1. GeSn4SiN8 (Pm): PET-OMat-S (machine-learned potential) compression modulus 128 GPa